Computed values

Task: estimate the GGA-PBEsol result for Be2Os [P63/mmc].
Answer: crystallographic density Dx 12.12 g/cm3, avg. NN distance rNN 2.264 Å, unit-cell parameter a 4.336 Å, c-axis lattice parameter 7.010 Å and avg. NN distance at the Os site (16 neighbors) 2.560 Å